Computed values

MnRh₂Pt in P4/mmm, No. 123 by r2SCAN → electric field gradient Vzz at Pt -4.73 ×10²¹ V/m², asymmetry parameter η of the Pt EFG tensor 0.55
Pd₆Ag₅Sn in P2/m, No. 10 by r2SCAN → E_hull 19 meV atom⁻¹
Y₂MnNi₃Ga₄ in P4̄m2, No. 115 by r2SCAN+SOC → orbital contribution to the Mn magnetic moment with spins oriented along the c axis 0.009 μB, orbital moment per Mn atom (M ∥ a) 0.014 μB
Cs₂CdCrBr₆ in I4/mmm, No. 139 by r2SCAN+U+rVV10 shifted to the HSE06 gap → direct-transition absorption coefficient α(589 nm) 4.4 per μm